Computed values

[SevenNet-l3i5 (machine-learned potential)] chalcopyrite-ordered Ga2SbAs: atomic volume = 27 Å^3/atom